An O atom (bonded to 3 In and 1 Zn; 3.43 Å from the defect) at an O vacancy (charge +2; the missing O was bonded to 1 In and 3 Zn; nearest metals Zn at 1.9 Å, Zn at 2.1 Å, In at 2.6 Å, Zn at 2.9 Å and Ga at 3.3 Å) in amorphous InGaZnO4 (cooled at 270 K/ps) was studied in HSE06 on r2SCAN geometries (remark: such values missed their lab check; a learned potential made the glass; includes a lasting rearrangement of the glass), where its oxygen-17 quadrupolar coupling C_Q equals 3.35 MHz.
Within ωB97M-V//r2SCAN+rVV10, the reaction tBuCOOH → O2CtBu* + H* (by O-H scission, opening one of the surface's Si-O bonds; tBuCOOH = pivalic acid) on amorphous SiO2 surface bearing 4.1 OH groups per nm² (cell footprint 1.45 nm²) (remark: not checked against measurements; one patch of a glass that a learned potential made; the slab has a lower form) is found to have a ΔE, separated reactants → adsorbed products, annealed surface of -0.87 eV.